* 4H-SiC, (S_C–C_i) defect complex, at a hexagonal (h) C lattice site, total spin moment 1 μB in the +1 charge state and 0 μB in the 0 charge state, a metastable rather than ground state in the 0 charge state: HISS (remark: such values missed their lab check) vertical luminescence energy for conduction-band electron capture, initial defect charge +1 1.10 eV, vertical photoionization energy for electron emission from charge state 0 2.37 eV, vertical photoluminescence energy for hole capture at charge 0 1.31 eV, vertical photoionisation energy for hole release from charge state +1 2.58 eV
* monoclinic HfO2 (P21/c), (Ba_Hf–Ta_Hf) defect complex, charge 0, spin 1/2, about C1 symmetry, nucleus: Hf with 7 O at 1.97 to 2.45 Å, 2.27 Å from the atom with the most spin: DFT-HSE06 (remark: this charge is never the stable one; the isotropic part lacks core polarization) ¹⁷⁷Hf principal hyperfine coupling constant (smallest in magnitude) -20.4 MHz, ¹⁷⁷Hf A-tensor eigenvalue of intermediate magnitude -21.4 MHz, largest-magnitude principal value of the ¹⁷⁷Hf hyperfine tensor -22.7 MHz
* a free-standing (110) film of 6 cation layers cut from rutile (P42/mnm) TiO2, 2×1 cell, bare, doped with 1 La for Ti and 1 F for O per 38 Å² cell, dopants in the outermost cation layer: r2SCAN on r2SCAN+rVV10 geometries (remark: the same calculation in r2SCAN+rVV10 missed its lab check) ΔE_seg referenced to the film's central layers (negative if exothermic) -1.713 eV per La
* Si0.5Ge0.5 grown pseudomorphically on Si(001), Ge atom (bonded to 2 Si at 2.42 to 2.47 Å and 1 Ge at 2.45 Å; 2.1 Å from the defect's centre; 6.4 Å into the Si0.5Ge0.5 from the interface) at a Ge vacancy (charge -1; spin moment 1 μB; 7.8 Å into the Si0.5Ge0.5 from the interface) in a stack: PBEsol ΔSCF on HSE06 geometries (remark: atoms' shifts narrowly missed their lab check; one small model of the interface) initial-state Ge 2p CLS vs. the mean line of the defect-free Si0.5Ge0.5 interior -0.54 eV, Ge 2p core-level shift due to final-state screening, measured from the interior average of the Si0.5Ge0.5 with the defect absent -0.20 eV
* Hf(N(CH3)2)3 adsorbed on Si-terminated HfSi(210) (axes b < c < a): optB88-vdW//rev-vdW-DF2 (remark: the same calculation in rev-vdW-DF2 missed its lab check) E_f (vs. Hf(s), CH4(g), NH3(g), H2(g)) 1.15 eV
* the reaction N2H4* → NH2NH* + H* on Mo(110) precovered with 3.6 PF3 per nm², 1.12 nm² cell: harmonic transition-state theory on r2SCAN+rVV10//rev-vdW-DF2 (remark: the same calculation in rev-vdW-DF2 missed its lab check on clean surfaces' barriers; the barrier may be too high, as the path starts above the reactants' lowest state; any barrier to entering the layer is left out) log10 of the reactive sticking probability at 300 °C, assuming no blocking by the layer 0.0
* BH2 adsorbed on Ir(111) precovered with 2.5 Me-amd per nm², 1.61 nm² cell, Me-amd: N,N'-dimethylacetamidinate: r2SCAN+rVV10//rev-vdW-DF2 (remark: the same calculation in rev-vdW-DF2 missed its lab check on clean surfaces; the clean surface's cell may differ in width) shift in adsorption energy vs. the clean surface (positive if weaker) 0.20 eV
* rock-salt SrO supercell with 4 of its 16 Sr atoms replaced by Mg, one quasirandom arrangement, vanishing stress tensor, sp. gr. P1, pseudocubic directions labeled so that a ≤ b ≤ c: DFT-PBEsol (remark: the same calculation in PBEsol on the r2SCAN+rVV10 structure missed its lab check) ion-clamped dielectric constant in the a direction 3.82, ε_∞ along b 3.82, optical-frequency dielectric constant for E ∥ c 3.83
* monoclinic Ga2O3, substitutional vanadium impurity at the gallium site, most favourable atomic arrangement for each defect charge: DFT-HSE06 (remark: the supercell may bias an open shell's anisotropy; not checked against measurements) change in defect formation energy at -1.5% volumetric strain under hydrostatic deformation, charge state +1, Fermi level at the VBM -16 meV, change in defect formation energy at +1.5% volumetric strain under hydrostatic deformation, charge state +1, Fermi level at the VBM 16 meV, change in defect formation energy at -2% biaxial strain in the (001) plane for charge state +1, with the Fermi level at the VBM -48 meV, change in defect formation energy at +2% biaxial strain in the (001) plane for charge state +1, with the Fermi level at the VBM 140 meV, change in defect formation energy at -1% strain under uniaxial stress along [100], charge state +1, Fermi level at the VBM -21 meV, change in defect formation energy at +1% strain under uniaxial stress along [100], charge state +1, Fermi level at the VBM 23 meV
* aqueous Ga-N bond-breaking reaction between H3PO4 and the [Ga(OH)3-NH2]⁻ cluster model of GaN in caustic solution, 3 additional explicit water molecules, 1 M etchant, pathway in which the metal first binds the incoming group: B3LYP-D4/C-PCM (remark: this method missed its lab check; the metal has fewer neighbors than in many solids, so may react far more easily than its film; the metal may hold too few waters; ωB97M-V's barriers on metals are below measured ones) Gibbs free energy at 25 °C of the upper point relative to the lower point (points taken from the ωB97M-V barrier) 38.1 kJ mol⁻¹
* sinoite (Si2N2O), Mn_Si, q = 0, S = 3/2, approximately C1 symmetry: DD-PBE0 on HSE06 geometries sum of Mn atomic spin populations 2.91 electrons, sum of N atomic spin populations -0.06 electrons, sum of O atomic spin populations 0.09 electrons, sum of Si atomic spin populations 0.06 electrons
* InGaZnO4 (P2/m), Ir_Ga, row-ordered Ga/Zn, charge state 0, S = 1, approximately Cs symmetry: DD-PBE0 on HSE06 geometries sum of Ga atomic spin populations 0.02 electrons, sum of In atomic spin populations 0.00 electrons, sum of Ir atomic spin populations 1.44 electrons, sum of O atomic spin populations 0.49 electrons, sum of Zn atomic spin populations 0.04 electrons
* amorphous In-Zn oxide (In:Zn = 5:1), O atom (bonded to 1 In and 3 Zn; 3.18 Å from the defect) at an O vacancy holding one H (charge +1; as H on metal; the missing O was bonded to 2 In and 1 Zn; nearest metals Zn at 1.9 Å, In at 2.2 Å, In at 2.6 Å, Zn at 2.7 Å and In at 3.3 Å): DFT-r2SCAN (remark: not checked against measurements; a learned potential made the glass; includes a lasting rearrangement of the glass; without the cell's charged background, about 0.2 eV higher per unit of positive charge; with the core hole its sign may differ) initial-state O 1s core-level binding energy shift relative to the O average in the defect-free film 0.36 eV, initial-state O 1s core-level binding energy shift relative to the same atom in the defect-free structure 0.12 eV
* interstitial O near the interface of Al2O3 on cation-terminated In0.5Ga0.5As(001), 3.0 Å into the In0.5Ga0.5As from interface 2, the lower cation-terminated (001) face of In0.5Ga0.5As against Al2O3, bonded to 1 As + 1 Ga at charge 0, bonded to 2 Al + 1 Ga at charge -2, Fermi level at the VBM of In0.5Ga0.5As, against O2 molecules: DFT-r2SCAN (remark: one site in one model; not checked against measurements) formation energy (q = 0) -1.49 eV
* W diffusion along the coincidence interface of Ru(0001) with Al-terminated α-Al2O3(0001), surface cell ratio 3:1, misorientation 30°, ε1 = -1.6% and ε2 = -1.6% in Al2O3: DFT-r2SCAN (remark: this method missed its lab check; an idealized interface; not relaxed in its magnetic state; the cell's two interfaces act on each other across the thin layer) E_m(W_Ru–V_Ru) along [2-1-10] 2.36 eV, E_m(W_Ru–V_Ru) along [01-10] 2.36 eV
* SiO2(101) surface in the α-cristobalite phase with a silanol number of 4.9 OH/nm² (single silanols), etch step (*O)HfF3 + HF(g) + H2O(g) → *OH + HfF4(g) + H2O(g) (HF breaking the last Hf-O back bond, with H2O as the proton's relay; once the site has reacted with 2 HF; Hf in place of the reacting Si atom; the site also has a dative bond to *OH), 1.63 nm² supercell: RPBE//r2SCAN+rVV10 (remark: r2SCAN+rVV10 missed its lab check on barriers; a barrierless path may exist; a higher saddle may lie on the way; the reference surface relaxed to a lower form; the saddle covers only a later part of the step) ΔE‡ relative to the adsorbed reactants 1.07 eV